Computed values

| Compound | Symmetry | Theory | Result |
|---|---|---|---|
| Hf4CO | P2/m | PBEsol | energy of formation -1.25 eV per atom |
| hexagonal VZn₃ | P6₃/mmc | TPSS | density of states within about 0.2 eV of the Fermi level 0.418 states/eV per atom; largest spin moment on one atom 0.926 μB |
| monoclinic CsLiSnBr₄Cl₂ | C2 | PBEsol | bulk modulus 12 GPa |
| orthorhombic YAgNi | Imma | LDA | computed band gap 0.00 eV |